Ru at the Σ7 (321)[-111] symmetric tilt grain boundary in fcc Ir, most stable site, one solute atom per 0.83 nm² by r2SCAN -> distance between the ruthenium solute and its closest iridium neighbor 2.59 Å, Ru solute charge from Bader analysis 0.38 e, Voronoi volume of the Ru solute 13.8 Å³
O4 Si1 Zr1 in I41/amd, tetragonal, N_O–P_Si center, charge +1, spin 1/2, about Cs symmetry, nucleus: Zr with 7 O at 2.12 to 2.42 Å and 1 N at 2.33 Å, 2.33 Å from the atom with the most spin by PBEsol on HSE06 geometries (remark: the isotropic part lacks core polarization) -> ⁹¹Zr anisotropic hyperfine coupling constant b (A∥ = a + 2b) 0.43 MHz
monoclinic HfO2 in P21/c, monoclinic, F_O–Lu_Hf center, ground-state structure at each charge state q by DD-r2SCAN (remark: not checked against measurements) -> (0/+) thermodynamic transition level above the valence band edge 0.70 eV, linear pressure coefficient of ε(+1/0) − E_VBM 4 meV/GPa, pressure derivative of the (+1/0) level depth below the conduction-band minimum 4 meV/GPa
hafnon (HfSiO4), Er_Hf defect by r2SCAN -> number of unpaired spins in the 0 charge state (4f electrons not counted) 1, number of unpaired spins in the -1 charge state (4f electrons not counted) 0.0
amorphous GeSe2, one NH3 molecule by transition-state theory on PBE0-D3(BJ) on r2SCAN+rVV10 geometries (remark: not checked against measurements; a learned potential made the glass; may hold only below about 10^2 Pa; uncertain by an order of magnitude or more; a real film may be far more permeable; in some cells a lower path may be missing, or the top is approximate, as no saddle converged, or one of the path's saddles is unconfirmed, so the barrier may be too low) -> median log10 gas permeability over 5 cells (mol·m⁻¹·s⁻¹·Pa⁻¹, dilute limit, 25 °C) -19.8
the gas-phase oxidative addition Rh(EtCp)(CO) + GeH4 → RhH(EtCp)(GeH3)(CO) by ωB97X-D3(BJ) -> product Ge-H distance for the bond that was broken 2.45 Å, product Mayer bond order for the broken germanium–hydrogen bond 0.07, Rh–Ge internuclear separation for the product's new bond 2.39 Å, MBO(Rh–Ge) for the new bond in the product 0.85, Rh–H internuclear separation for the product's new bond 1.55 Å, MBO(Rh–H) for the new bond in the product 0.83
amorphous gallium-zinc oxide (2:1 Ga:Zn), O atom (bonded to 3 Ga and 1 Zn; to 2 Ga and 1 Zn without the defect; 3.51 Å from the defect) at an O vacancy (charge +2; the missing O was bonded to 2 Ga and 1 Zn; nearest metals Zn at 2.2 Å, Ga at 2.9 Å, Ga at 3.4 Å, Ga at 3.4 Å and Zn at 3.4 Å) by r2SCAN (remark: not checked against measurements; a learned potential made the glass; includes a lasting rearrangement of the glass; without the cell's charged background, about 0.2 eV higher per unit of positive charge; with the core hole its sign may differ) -> O 1s XPS binding energy shift (initial-state approximation) referenced to the mean of all O sites in the defect-free film 0.14 eV, initial-state ΔBE(O 1s) vs. the same atom without the defect 0.07 eV
strontium- and silicon-codoped wurtzite GaN, with 25% and 25% of cation sites occupied, respectively, fully relaxed, single Ga24Sr12Si12N48 SQS, single domain by LDA (remark: the same calculation in r2SCAN+rVV10 missed its lab check) -> piezoelectric charge constant d31 -2.1 pm/V, piezoelectric charge constant d15 -4.1 pm/V